{"formula": "ordered Hf0.5Zr0.5O2", "sg": "Pc, no. 7", "case": "complex of a substitutional fluorine impurity at the oxygen site and a substitutional fluorine impurity at the oxygen site, polar orthorhombic phase, Hf and Zr in alternate (001) planes, charge +1, spin 1/2, on the O site with 1 Hf and 2 Zr at a mean 2.11 Å and the O site with 2 Hf and 1 Zr at a mean 2.11 Å, about C1 symmetry, nucleus: Hf with 7 O at 2.06 to 2.32 Å, 3.27 Å from the atom with the most spin", "xc": "r²SCAN on HSE06 geometries", "remark": "this charge is never the stable one", "N↑ − N↓ in the atom's Voronoi cell [electrons]": 0.066}
{"formula": "a-SiO2 terminated by OH at an areal density of 4.1 nm⁻²", "case": "band of the antisymmetric N-C stretch of CH3 bonded to N (mixed with the rock of CH3 bonded to N; one mode per cell) at the reacting site before the step O-H* + (O)2Hf(C5H5)(NMe2)* → (O)3Hf(C5H5)* + HNMe2 (earlier: HfCp(NMe2)3 binds at O-H and loses NMe2 as HNMe2, then the grafted group loses NMe2 as HNMe2 to another O-H), cell area 1.5 nm²", "xc": "DFT-PBEsol", "remark": "not checked against measurements; one small patch, and a learned potential made the glass", "surface-normal component of the infrared intensity per cell [km/mol]": 2.5}